Compound; Space group; observed; Functional; Theoretical band gap [eV]
Cs2SiCl5F; I4mm; -; HSE06 hybrid DFT; 5.1
C16H10Fe4O12S4; P-1; -; HSE06 hybrid DFT; 3.3
21H-SiC; -; SiC (4H, P63mc): band gap = 3.3 eV; r2SCAN meta-GGA; 2.0
Bi2MgTe4; R-3m; -; HSE06 hybrid DFT; 1.2
TiSnO4; I-4m2; -; HSE06 hybrid DFT; 4.0
CsPuCl4; P21/c; -; HSE06 hybrid DFT; 3.3
ordered PbI1.5Br0.5; P63mc; -; HSE06 hybrid DFT; 3.0
IrPd7Pt4; P-3m1; -; r2SCAN meta-GGA; 0.0
Ti6TaIr5; Immm; -; r2SCAN meta-GGA; 0.0
Mn(CO3)2; P21/c; -; HSE06 hybrid DFT; 3.0
LiNpNSe; R-3m; -; HSE06 hybrid DFT; 1.9
PdGaCrO6; P42nm; -; HSE06 hybrid DFT; 0.9